First-principles data

GGA-PBEsol run on ilmenite TiFeO3 finished: near-Fermi-level density of states (DOS, window half-width ≈ 0.4 eV) = 0.381 states/eV per atom, near-E_F spin polarization = -99.60 %, highest spin magnetic moment among all atomic sites = 3.321 μ_B; vs expt.: ordered moment 4 μB (for Fe, approximate, neutron diffraction)
DFT-LDA run on YNiAl (P31m, No. 157), Cu_Ni center (9-fold site), sublattice concentration 1/9 finished: near-Fermi-level density of states (DOS, window half-width ≈ 0.4 eV) = 0.717 states/eV per atom
DFT-LDA run on Sn2SiGe3 (P3m1), In substituting for Sn (site 2 of 2), 5.56% In finished: near-Fermi-level density of states (DOS, window half-width ≈ 0.4 eV) = 0.095 states/eV per atom
rev-vdW-DF2 run on ordered Hf0.75Zr0.25N (Pmmm, No. 47) finished: near-Fermi-level density of states (DOS, window half-width ≈ 0.4 eV) = 0.294 states/eV per atom
SCAN run on Ti2NbCN2 (Amm2, No. 38), neutral V_Nb center (next to 2 C and 4 N), cell size N_atoms = 24 finished: near-Fermi-level density of states (DOS, window half-width ≈ 0.4 eV) = 0.341 states/eV per atom
DFT-LDA run on ordered Sn0.5Si1.5GeC (P3m1, No. 156) finished: near-Fermi-level density of states (DOS, window half-width ≈ 0.4 eV) = 0.134 states/eV per atom
PBE+U run on infinite-layer CaCuO2 finished: near-Fermi-level density of states (DOS, window half-width ≈ 0.4 eV) = 0.170 states/eV per atom
GGA-PBE run on HfVO4 (Cmmm, No. 65) (remark: doubtful) finished: near-Fermi-level density of states (DOS, window half-width ≈ 0.4 eV) = 0.418 states/eV per atom, near-E_F spin polarization = 99.29 %
PBE+D3 run on MgCu2-type SrAl2, Ba_Sr center, 12.5% Ba doping finished: near-Fermi-level density of states (DOS, window half-width ≈ 0.4 eV) = 0.491 states/eV per atom
GGA-PBEsol run on TiNb4AlC2 (P-6m2), Pb substituting for Al, 1 in 4 (remark: doubtful: the cells may differ in a second way, such as a distortion that only some of them made, so their differences needn't come from the stated change) finished: near-Fermi-level density of states (DOS, window half-width ≈ 0.4 eV) = 0.695 states/eV per atom
GGA-PBEsol run on YSe (I4/mmm, No. 139), I_Se center, -2.4% biaxial strain in the (001) plane, 1/16 doping finished: near-Fermi-level density of states (DOS, window half-width ≈ 0.4 eV) = 0.484 states/eV per atom
rVV10 run on Sn6C5Ge (P3m1, No. 156), Ga_Sn center (site 3 of 6), 5.56% Ga doping finished: near-Fermi-level density of states (DOS, window half-width ≈ 0.4 eV) = 0.100 states/eV per atom
PW91 run on Be12Pt (I4/mmm, No. 139), neutral C_i center, cell size N_atoms = 52 finished: near-Fermi-level density of states (DOS, window half-width ≈ 0.4 eV) = 0.167 states/eV per atom
GGA-PBE run on GaAl2As3 (Immm, No. 71) finished: near-Fermi-level density of states (DOS, window half-width ≈ 0.4 eV) = 0.433 states/eV per atom
PBE+D3(BJ) run on Cs2HgGeCl6 (Amm2, No. 38) finished: near-Fermi-level density of states (DOS, window half-width ≈ 0.4 eV) = 0.046 states/eV per atom
DFT-LDA run on InBi (P4/nmm, No. 129) finished: near-Fermi-level density of states (DOS, window half-width ≈ 0.4 eV) = 0.327 states/eV per atom
GGA-PBE run on L12 Ag3Au (Pm-3m), neutral B interstitial, 32-atom cell (remark: doubtful) finished: near-Fermi-level density of states (DOS, window half-width ≈ 0.4 eV) = 0.279 states/eV per atom
GGA-PBE run on ordered TaW0.5Mo0.5 (C2/m, No. 12), Bi_W center, 20% Bi doping finished: near-Fermi-level density of states (DOS, window half-width ≈ 0.4 eV) = 0.703 states/eV per atom
GGA-PBEsol run on LuThAl6 (P-6m2, No. 187) finished: near-Fermi-level density of states (DOS, window half-width ≈ 0.4 eV) = 0.338 states/eV per atom, G_H = 47.80 GPa, aggregate Young's modulus Y (VRH) = 120.8 GPa, highest Gamma-point phonon wavenumber of the calculated cell = 328.4 cm-1, Poisson's ratio (Voigt–Reuss–Hill average) = 0.264, longitudinal wave velocity of the polycrystalline aggregate = 4.979 km s⁻¹
GGA-PBEsol run on Sr3Zn4Sb4 (C2/m, No. 12), neutral V_Zn center, cell size N_atoms = 33 finished: near-Fermi-level density of states (DOS, window half-width ≈ 0.4 eV) = 0.326 states/eV per atom
DFT-LDA run on Li3Au (Fm-3m), Ga substituting for Li (next to 8 Li), 1 in 24 finished: near-Fermi-level density of states (DOS, window half-width ≈ 0.4 eV) = 0.332 states/eV per atom
GGA-PBE run on LaY (R3m) finished: near-Fermi-level density of states (DOS, window half-width ≈ 0.4 eV) = 1.552 states/eV per atom
GGA-PBEsol run on Hf2Ti3CN4 (R3m, No. 160) finished: near-Fermi-level density of states (DOS, window half-width ≈ 0.4 eV) = 0.337 states/eV per atom
LAK run on Sc6TiAlN8 (Fm-3m) finished: near-Fermi-level density of states (DOS, window half-width ≈ 0.4 eV) = 0.137 states/eV per atom